Interstitial aluminum (Al_i) diffusion in ZrB2 (#191) was studied in RPBE on r²SCAN geometries (remark: not checked against measurements), where its energy of the true interstitial relative to the lowest-energy configuration, in which it occupies a host site equals 3.64 eV.

Within PBEsol on r²SCAN+rVV10 geometries, a substrate-free HfO2 film with a thickness of 4 cation layers, cut parallel to the (111) plane of the polar Pca21 crystal (polar axis c, 1×2 cell, with 1 × (O²⁻ added on the positive face and O²⁻ taken off on the negative face) per 90 Å² cell) (remark: not checked against measurements) is found to have a γ_surf (mean of both faces) of 1.3 J m-2, an energy measured from that of the bulk P21/c monoclinic structure of 529.1 meV per cation, a bulk energy difference ΔE, parent phase minus monoclinic (P21/c) phase of 60.0 meV per cation, an energy change relative to the bare film per pair of surface charges added (negative = favorable) of -0.529 eV and a vacuum level offset ΔE_vac (positive polar face minus negative polar face) of 0.33 eV.

Within RPBE on rescaled r²SCAN geometries, a freestanding 0.69 nm thick membrane with (100) surface orientation, made of NbAs (#109) (4 atomic layers, 300 K, current along [001]) (remark: not checked against measurements; a slightly lower magnetic state may exist) is found to have a ballistic conductance per width G/W at -0.2 eV relative to the Fermi level of 0.998 G₀/nm, a ballistic conductance per width G/W at -0.1 eV relative to the Fermi level of 1.34 G₀/nm, a ballistic conductance per width G/W at +0.1 eV relative to the Fermi level of 2.21 G₀/nm and a ballistic conductance per width G/W at +0.2 eV relative to the Fermi level of 2.44 G₀/nm.

Within transition-state theory on optB88-vdW//r²SCAN+rVV10, HfCl4 adsorbed on a full inhibitor layer of 3-hexyne (bound by hexyne → C6H9* + ½ H2; 3.3 per nm²) on bare Mo(110) slab (1.54 nm² cell, gas at 10 Pa) (remark: not checked against measurements; with estimated vibrations) is found to have a log10 of the equilibrium fractional coverage by the intact molecule at 250 °C, ignoring reactions of -7.6.

Within rev-vdW-DF2//r²SCAN+rVV10, the reaction Mo(CO)6 → Mo(CO)5* + CO at a full inhibitor layer of methanethiol (bound by MeSH + OH* → CH3S* + H2O; 4.5 per nm²), less one molecule per cell, on amorphous Al2O3 with 7.2 OH per nm² (1.11 nm² cell) (remark: not checked against measurements; from a constrained structure, not a true saddle; one patch of a glass that a learned potential made; the slab has a lower form) is found to have an ETS − E(separated reactants) of 1.91 eV and an activation energy Ea referenced to the adsorbed state of 2.46 eV.

The reaction C2H5* → H* + C2H4(g) (β-hydride elimination; the group's β H atom goes to the C atom that bore the alkyl) at two neighbouring atoms of a step's edge (C-C2H5 and C-H) on H-covered 4H-SiC(0001) with bilayer steps, apart from the reacting sites (2.62 nm² cell) was studied in r²SCAN+rVV10 (remark: not checked against measurements; a lower path may exist), where its forward reaction barrier, Ea,fwd equals 3.46 eV and its reverse reaction barrier relative to the adsorbed product state equals 3.17 eV.

Within HSE06-D3(BJ)//r²SCAN+rVV10, the etch step (*Si)2SiF2 + HF(g) + NH3(g) → (*Si)SiF3 + *SiH + NH3(g) (HF breaking the Si-Si back bond, with NH3 as the proton's relay; once the site has reacted with 1 HF) on H-terminated Si(100)-(2×1), one H per dimer atom (1.18 nm² cell) (remark: r2SCAN+rVV10 missed its lab check on barriers) is found to have an activation energy Ea, referenced to the adsorbed state of 0.66 eV, a transition-state energy vs. reactants at infinite separation of -0.24 eV and an activation energy of the reverse reaction, measured from the adsorbed products of 1.03 eV.

a free-standing (110) film of 6 cation layers cut from tetragonal (P42/nmc) Hf0.5Zr0.5O2 (indexed on a 3.6 × 3.6 × 5.2 Å cell, Hf and Zr in alternate planes, with 1 NH3 taken up on each face per 26 Å² cell) was studied in HSE06 on r²SCAN+rVV10 geometries (remark: not checked against measurements; it may have no barrier to the lower form; sensitive to the arrangement of H; only metastable), where its abs(E_vac(top face) − E_vac(bottom face)) equals 0.00 eV and its change in ionization potential relative to the bare film (from the bulk VBM, averaged over both surfaces) equals -1.48 eV.

Within optB88-vdW//rev-vdW-DF2, CH3C(C)C(C)CHCHCC* → CH2C(C)C(C)CHCHCC* + H* on Ru(0001) (remark: not checked against measurements) is found to have a reaction energy with each species adsorbed separately of 0.00 eV.

Within B3LYP-D4/C-PCM with 12 explicit outer waters, [Ti(H3SiO4)(OH)5]²⁻(aq) (octahedral, singlet, ligand bound by 1 O, protonated at O ×3; ligand, in any protonation state: silicate) is found to have an avg. d(Ti–O_ligand) of 1.936 angstrom, a Ti–O(H) bond length (avg.) of 1.980 angstrom, a number of hydrogen bonds donated to outer-sphere water molecules of 3 and a number of hydrogen bonds donated to the solute by outer-shell water molecules of 10.

Within PBE0-D3(BJ)/SMD//B3LYP-D4, the aqueous cleavage of the Si-F bond of Si(OSiH3)2(OH)-F (a cluster model of fluorinated SiO2) by water (helped by HF) (3 further explicit waters, etchant at 1 mol/L, associative path) (remark: this method missed its lab check) is found to have a ΔGRC relative to isolated reactants (T = 25 °C) of 23.4 kJ/mol, a free energy of the Si–O bond-forming transition state TS1 relative to the isolated reactants at 25 °C of 56.7 kJ/mol, a free-energy difference at 25 °C (first intermediate, an adduct, minus separated reactants) of 42.4 kJ/mol, a second-intermediate free energy referenced to the free reactants (adduct, 25 °C) of 59.6 kJ/mol, a relative Gibbs energy of TS3 (Si-F scission and H transfer, 25 °C, separated reactants = 0) of 77.8 kJ/mol and a G_rel of the product complex (25 °C, reference: infinitely separated reactants) of 28.8 kJ/mol.

An Al atom (in C4H10AlO4; bonded to O and C, and to 2 O of the surface) of the adsorbed product of the step O-AlMe(OiPr)* + O3 → O-AlMe(OCMe2-OOOH)* (earlier: AlMe2(OiPr) monomer binds at O-H and loses Me as CH4) on SiO2(101) (α-cristobalite, single SiOH: 4.9 nm⁻²) (coverage 0.61 per nm²) was studied in HSE06 ΔSCF on r²SCAN+rVV10 geometries (remark: not checked against measurements; the product may have lower forms), where its Al 2p3/2 XPS chemical shift with respect to Al bound to O and 2 C in gas-phase dimethylaluminium isopropoxide equals 0.10 eV.

Within r²SCAN + Boltzmann transport with a constant mean free path, GeNb3S6 (#193) (r2SCAN structure) (remark: not checked against measurements) is found to have a Δρ⊥/ρ0 (orbital, averaged over three axes, Bλ = 100 T·nm) of 1.9 %, a Δρ⊥/ρ0 (orbital, averaged over three axes, Bλ = 1000 T·nm) of 48 %, a longitudinal orbital magnetoresistance Δρ/ρ at Bℓ = 100 T nm, averaged over three axes of 0.19 % and a longitudinal orbital magnetoresistance Δρ/ρ at Bℓ = 1000 T nm, averaged over three axes of 1.2 %.

Within RPBE//rev-vdW-DF2, CH on CHC-precovered Rh(111) (3.0 CHC/nm²) (1.01 nm² cell) (remark: the same calculation in rev-vdW-DF2 missed its lab check on clean surfaces) is found to have an E_form using CH4 gas and H2 gas as references of 1.03 eV and a change in adsorbate binding energy from the clean surface (positive = weakened, negative = strengthened) of 0.02 eV.

A Zn atom (bonded to 4 O; to 5 O without the defect; 2.28 Å from the defect) at an O vacancy (charge 0; the missing O was bonded to 3 In and 2 Zn; nearest metals In at 1.5 Å, Zn at 2.2 Å, Zn at 2.3 Å, In at 2.6 Å and In at 2.6 Å) in amorphous In-Zn oxide (In:Zn = 1:5) was studied in r2SCAN (remark: such values missed their lab check; a learned potential made the glass), where its ⁶⁷Zn NQCC (C_Q) equals 13.1 MHz and its electric-field-gradient (EFG) asymmetry η equals 0.36.

C on B's site in BN (F-43m) (charge 0, spin 1/2, about C3v symmetry, nucleus: N with 4 B at 1.55 to 1.56 Å, 3.75 Å from the atom with the most spin, mean of 3 alike) was studied in PBEsol on HSE06 geometries (remark: this charge is never the stable one), where its ¹⁴N isotropic hyperfine coupling constant equals 8.32 MHz, its axial part b of the ¹⁴N hyperfine interaction (A∥ = a_iso + 2b) equals 0.23 MHz, its ¹⁴N NQCC equals 0.06 MHz and its N↑ − N↓ in the atom's Voronoi cell equals 0.006 electrons.